Simulation summary

We ran RPBE on r2SCAN geometries on Pd solute in cubic Mo3Si in Pm-3n (rich limits set by the pure elements or spontaneous vacancies, ignoring other compounds) (remark: the same calculation in r2SCAN missed its lab check; this route is in doubt) and found that its activation energy for Mo-vacancy-mediated diffusion at equilibrium under Mo-rich conditions, referenced to the most stable site is 4.96 eV and its Q (V_Mo mechanism, equilibrium, Si-rich, from the most stable site) is 3.37 eV.